Compound & Case & Method & Remark & Result \\
\hline
SiHCl3* dissociation into SiHCl2* and Cl* on Si-terminated NbSi2(10-12) with 6.5 preadsorbed Br atoms per nm² & slab cell with a surface area of 1.53 nm² & RPBE//rev-vdW-DF2 & the surface itself rearranges; the layer rearranges into a higher form than its reference, and a lower one may exist & reverse Ea relative to isolated adsorbed products 1.87 eV; transition-state energy referenced to the vapour-phase reactant 3.92 eV \\
SiH* dissociation into H* and Si* on F-covered Ru(0001) (11.8 F atoms nm⁻²) & slab cell with a surface area of 1.02 nm² & rev-vdW-DF2 & this method missed its lab check on clean surfaces' barriers; only an estimate, as no saddle converged & reverse Ea relative to isolated adsorbed products 0.60 eV \\
SiH3CH3* dissociation into SiH2CH3* and H* on Si-terminated Mo3Si(110) with 11.1 preadsorbed C atoms per nm² & slab cell with a surface area of 1.35 nm² & r2SCAN+rVV10//rev-vdW-DF2 & the same calculation in rev-vdW-DF2 missed its lab check on clean surfaces' barriers; the surface itself rearranges; the layer rearranges into a lower form than its reference; the layer has a lower arrangement that the search missed; counts from the reactant's rearranged layer; may include a further rebuilding of the surface & reverse Ea relative to isolated adsorbed products 1.26 eV \\
surface step HCOOH* + F* → HCOO* + HF* on an Ir(211) slab carrying 12.8 preadsorbed F atoms per nm² & slab cell with a surface area of 1.09 nm² & r2SCAN+rVV10//rev-vdW-DF2 & the same calculation in rev-vdW-DF2 missed its lab check on clean surfaces' barriers; the layer rearranges into a higher form than its reference, and a lower one may exist; an adsorbed state may be short-lived & reverse Ea relative to isolated adsorbed products 1.06 eV \\
reaction HCl* → Cl* + H* on Si-terminated MnP-type RhSi(011) (axes b < a < c) precovered with 8.8 Cl per nm² & slab cell with a surface area of 1.58 nm² & RPBE//rev-vdW-DF2 & the saddle has no imaginary mode on a rigid slab & reverse Ea relative to isolated adsorbed products 0.97 eV \\
reaction Si2H6* + F* → SiH3SiH2* + HF* on Si-terminated PtSi(011) (axes b < a < c) precovered with 5.1 F per nm² & slab cell with a surface area of 1.58 nm² & rev-vdW-DF2 & this method missed its lab check on clean surfaces' barriers; the surface itself rearranges; only an estimate, as no saddle converged & reverse Ea relative to isolated adsorbed products 1.16 eV \\
Si3H8* → SiH3SiH2SiH2* + H* on NiSi(111) (Ni/Si-terminated) with 1.3 nm⁻² of preadsorbed N,N'-diisopropylacetamidinate & 1.54 nm² cell, iPr-amd: N,N'-diisopropylacetamidinate & r2SCAN+rVV10//rev-vdW-DF2 & the same calculation in rev-vdW-DF2 missed its lab check on clean surfaces' barriers; getting through the layer probably has a higher barrier; the top lies below the separated reactants or products & reverse Ea relative to isolated adsorbed products 1.40 eV; transition-state energy referenced to the vapour-phase reactant -0.67 eV \\
Si3H8* dissociation to SiH3SiHSiH3* + H* on the Ru/Si termination of CsCl-type RuSi(110), Si-precovered at 14.4 nm⁻² & slab cell with a surface area of 0.97 nm² & RPBE//rev-vdW-DF2 & the surface itself rearranges & reverse Ea relative to isolated adsorbed products 1.20 eV; transition-state energy referenced to the vapour-phase reactant 0.96 eV \\
the reaction SiHCl3* → SiHCl2* + Cl* on Si-terminated IrSi(011) (axes b < a < c) precovered with 7.6 Si per nm² & 1.57 nm² cell & rev-vdW-DF2 & this method missed its lab check on clean surfaces' barriers; the surface itself rearranges; a pose with a barely broken bond is lower; an adsorbed state may be short-lived; the saddle is mainly another motion than the bond's breaking & reverse Ea relative to isolated adsorbed products 1.35 eV \\
decomposition of surface-bound HCOOH to surface-bound HCOO and H on Rh(111) with 3.0 coadsorbed CH2CHCH2 per nm² & slab cell with a surface area of 1.01 nm² & RPBE//rev-vdW-DF2 & - & reverse Ea relative to isolated adsorbed products 0.80 eV; TS energy shift, covered minus clean surface, gas-referenced 0.25 eV \\
SiHCl3* → SiCl3* + H* on Si-terminated TaSi2(10-12) with 7.9 Si/nm² preadsorbed & slab cell with a surface area of 1.53 nm² & RPBE//rev-vdW-DF2 & - & reverse Ea relative to isolated adsorbed products 1.10 eV; transition-state energy referenced to the vapour-phase reactant 1.29 eV \\
the reaction CH3CH2I* → C2H5* + I* on Mo(110) precovered with 10.7 F per nm² & 1.12 nm² cell & optB88-vdW//rev-vdW-DF2 & the same calculation in rev-vdW-DF2 missed its lab check on clean surfaces' barriers; the layer rearranges into a higher form than its reference, and a lower one may exist; the layer has a lower arrangement that the search missed; further bonds break past the saddle & reverse Ea relative to isolated adsorbed products 1.73 eV \\
dissociation of adsorbed Si2H6 into adsorbed SiH3SiH2 and H on I-covered, Si-terminated tetragonal MoSi2(112) (5.6 I nm⁻²) & slab cell with a surface area of 1.24 nm² & optB88-vdW//rev-vdW-DF2 & the same calculation in rev-vdW-DF2 missed its lab check on clean surfaces' barriers; the surface itself rearranges; the layer rearranges into a higher form than its reference, and a lower one may exist; the barrier may be far too high, as the path may not begin at the reactant's lowest pose; the search may have missed a lower arrangement of the layer & reverse Ea relative to isolated adsorbed products 0.84 eV \\